Within one-shot HSE06 on r2SCAN+rVV10 orbitals and geometries, an unsupported (010) nanosheet comprising 6 cationic layers of orthorhombic Pca21-HfO2 (c-axis polarization, substitution of 2 F for one O on both sides of the slab (1 per side, cell area 26 Å²)) (remark: this method missed its lab check; the k-mesh can miss a band edge) is found to have an ionisation potential from the bulk valence band maximum averaged over the two faces of 9.84 eV.

An In atom (bonded to 6 O at 2.14 to 2.32 Å) in underdense amorphous InGaZnO4 of density 5.53 g/cm³ (quenched structure 7, no defects) was studied in HSE06 on r2SCAN geometries (remark: such values missed their lab check, which had only other elements; a learned potential made the glass; the sign means little, as η is near 1), where its C_Q(¹¹⁵In) equals 158 MHz.

Within rev-vdW-DF2 on r2SCAN+rVV10 geometries, isolated Sn atom on defective free-standing ML GaSe (one V_Se, upper face) (remark: the same calculation in r2SCAN+rVV10 missed its lab check; may not be converged) is found to have an adsorption energy at the most stable site, relative to the isolated atom (positive = bound) of 2.66 eV, an energy at the penetration transition state, referenced to the free atom of -0.57 eV, an energy at the most stable site relative to an adatom on the pristine sheet of -1.78 eV and an energy at the top of the pass-through path measured from the adatom state on the pristine monolayer of 0.32 eV.

HCl(ads) on CoSi2(111) with Si termination was studied in RPBE//rev-vdW-DF2 (remark: the same calculation in rev-vdW-DF2 missed its lab check), where its Ead (negative = bound) equals 0.00 eV.

N substituting for O, with extra H, close to the interface of amorphous Al2O3 with bixbyite-type In2O3(001) (at a depth of 2.5 Å from interface 1 in bixbyite In2O3) was studied in TASK (remark: one site in one model; the passivant doesn't stay bonded at the defect; its depth differs with its charge; the same calculation in HSE06 missed its lab check), where its charge-transition level (+4/+1) above the valence band edge of bixbyite In2O3 equals 0.36 eV and its charge-transition level (+1/0) above the valence band edge of bixbyite In2O3 equals 0.35 eV.

Mg_{Hf}-C_{O} in hafnium zirconate [Pc] (polar orthorhombic phase, Hf and Zr in alternate (001) planes, charge +2, at a 3-fold site of O, C1 symmetry, local vibrational mode: the 3rd highest of 3) was studied in PBEsol at r2SCAN's lattice (remark: its lab check passed, but had no case like this; may lie within the host's longitudinal optical band), where its ω_harm equals 783 cm-1.

Within optB88-vdW//r2SCAN+rVV10, bis(ethylcyclopentadienyl)ruthenium adsorbed on a full inhibitor layer of trimethoxy(propyl)silane (bound by Si(nPr)(OMe)3 → SiC5H13O2* + CH2O* + ½ H2; 2.0 per nm²) on W(110) (clean surface) (1.48 nm² periodic slab model) (remark: not checked against measurements) is found to have an adsorption energy of the intact molecule, negative when bound of -1.30 eV.

Within HSE06 on r2SCAN geometries, an O atom (bonded to 2 In and 2 Ga; 2.92 Å from the defect) at interstitial H (charge -1; as a hydroxyl; nearest metals Ga at 2.6 Å, In at 2.7 Å, In at 2.8 Å, In at 2.9 Å and Zn at 2.9 Å) in a-In–Ga–Zn–O with cation ratio In:Ga:Zn = 1:4:1 (remark: such values missed their lab check; a learned potential made the glass; metals trap two of the electrons, and in HSE06 such forms are almost never as stable as charge +1; includes a lasting rearrangement of the glass) is found to have a ¹⁷O quadrupolar coupling constant C_Q of -3.31 MHz.

Within B3LYP-D4/C-PCM, the transition state in the aqueous cleavage of the Si-Ge bond of SiH2(GeH3)-GeH3 (a cluster model of SiGe) by HF with H3O⁺ (3 further explicit waters, etchant at 1 mol/L, its parts already together, direct path with no adduct; at this point: Si-F forms, Si-Ge breaks and 3 H transfers) is found to have a Si-Ge bond distance (bond to the leaving group) of 2.862 Å, a magnitude of the imaginary wavenumber of 64 cm-1, a bond-forming Si–F distance of 1.741 Å and a ∠(forming bond, bond to LG) of 170 °.

Within ωB97M-V//ωB97X-D3(BJ), the dissociation of CoFCl into CoCl and F in the gas phase (remark: not checked against measurements; unsure, as CCSD(T) disagrees) is found to have a bond dissociation energy (BDE) at 0 K of 4.96 eV.

Within HSE06 on r2SCAN geometries, an O atom (bonded to 2 Ga and 2 Zn; 3.64 Å from the defect) at an O vacancy (charge +2; the missing O was bonded to 2 Ga and 2 Zn; nearest metals Ga at 2.2 Å, Ga at 2.4 Å, Zn at 2.5 Å, Zn at 2.7 Å and Ga at 3.0 Å) in amorphous Ga-Zn oxide (Ga:Zn = 5:1) (remark: such values missed their lab check; a learned potential made the glass; includes a lasting rearrangement of the glass) is found to have a ¹⁷O quadrupolar coupling constant C_Q of 3.85 MHz.

Within DD-r2SCAN, N_{i} in diamond cubic elemental silicon (energetically preferred configuration in each charge state) is found to have a minimum principal component of the elastic dipole tensor for q = 0 (positive = expansive) of -8.7 eV, a middle principal value of the elastic dipole tensor Pij at q = 0 (positive = expands the crystal) of 4.1 eV and a maximum eigenvalue of the elastic dipole tensor Pij for q = 0 (positive = expansive) of 13.0 eV.

the gas-phase reaction Ru(tmm)(CO)2 + Si(OH)(CH3)(OSiH3)2 → RuH(OSi(CH3)(OSiH3)2)(tmm)(CO)2 (second reactant: a molecular model of a silanol beside a methyl; surface modeled: a low-k organosilicate; tmm: trimethylenemethane) was studied in ωB97X-D3(BJ) (remark: a species has a lower, rearranged form; a species is a high-lying triplet, not what would really form), where its interatomic distance of the former H–O bond in the product equals 2.89 Å, its product Mayer bond order for the broken hydrogen–oxygen bond equals 0.00, its length of the newly formed Ru–H bond in the product equals 1.59 Å, its Mayer bond index for the Ru-H bond formed in the product equals 0.86, its length of the newly formed Ru–O bond in the product equals 2.01 Å and its Mayer bond index for the Ru-O bond formed in the product equals 0.60.

Within RPBE//rev-vdW-DF2, the reaction Ir(CH2CHCH2)3(g) + 3/2 Al(CH3)2Cl(g) → IrAl(s) + 1/2 AlCl3(g) + 3 CH3CHCH2(g) + 3/2 C2H2(g) + 3/2 H2(g) (remark: this method missed its lab check, putting depositions too far uphill) is found to have an electronic energy of reaction of 0.50 eV, a Gibbs free energy of reaction at 200 °C and 1 bar partial pressure of each gas of -2.52 eV, a Gibbs free energy of reaction at 300 °C and 1 bar partial pressure of each gas of -3.08 eV and a Gibbs free energy of reaction at 400 °C and 1 bar partial pressure of each gas of -3.63 eV.

Within HSE06 on r2SCAN+rVV10 geometries, polar orthorhombic (Pca21) ZrO2 with Ba on 3.12% of the cation sites and compensating vacancies on 1.56% of the O sites ((001) film at -1% biaxial strain, one quasi-random Zr31BaO63 cell, uniform polarization reversal with oxygen crossing the cation planes, through Pbcm) (remark: not checked against measurements) is found to have a barrier height for polarization switching of 150.2 meV per formula unit.

Within PBE0-D3(BJ)//ωB97X-D3(BJ), the gas-phase dissociation SiMe3(NiPr2) → SiMe2(NiPr2) + CH3 (remark: not checked against measurements) is found to have a bond dissociation energy (BDE) at 0 K of 3.69 eV.